First-principles data

At the PBE level, LaYNi2C4 (Pmm2) (2 + 2 superlattice) shows an average distance d$_{avg}$ from Y to the 14 nearest atoms of 2.850 Å.

According to rSCAN, PtAu (#123) (1:1 superlattice) has a mean atomic volume of 16 A^3/atom.

At the HSE06@PBE level, an isolated sheet of InGaS$_2$ shows a calculated smallest direct gap of 2.943 eV.

According to PET-OMat-S (machine-learned potential), ZrTiCr$_2$N$_4$ (#123) (1:1 superlattice) has a K$_0$ of 191 GPa.

At the PBEsol level, InAlAs2 (Pmc21) shows an electron band mass of 0.06 mₑ.

At the PBEsol level, an isolated sheet of GeBiSbS$_4$ (remark: doubtful) shows an E$_{vac}$ − E$_{VBM}$ of 5.9 eV.

According to PBE, Pt$_2$NiPdGe$_4$ (#6) (2:2 superlattice) has a ρ of 10.94 g/cm³, a mean nearest-neighbor separation of 2.468 Å, a unit-cell parameter a of 6.162 Å, a b-axis length of 3.653 Å, a unit-cell edge length c of 11.40 Å and a β (conventional cell) of 90.13 °.

According to PBE, Li2Cu2TiS4 (Cm) (2 + 2 superlattice) has a modulus of rigidity (Hill average) of 22.73 GPa, a Hill-averaged Young's modulus of 58.34 GPa, a ν (Hill average) of 0.283, an isotropic aggregate V$_P$ of 4.937 km s⁻¹, a transverse sound velocity v$_t$ of the polycrystalline aggregate of 2.715 km s⁻¹ and a θ$_D$ from the mean sound velocity of 337.8 K.